1. ZrNiAuAl [P63mc]: r²SCAN absorption cross section per particle volume (C_abs/V) for a small sphere immersed in water, 400 to 700 nm 10 μm²/μm³, absorption cross section per particle volume (C_abs/V) for a small sphere immersed in water, 700 to 1350 nm 6.2 μm²/μm³